Calculated properties

According to PBEsol, Ag4MoWO8 (F-43m) (remark: doubtful: the cell and its end members may not have kept one structure) has a mixing energy relative to Ag2MoO4 and Ag2WO4 in the Fd-3m structure of -0.323 meV atom⁻¹.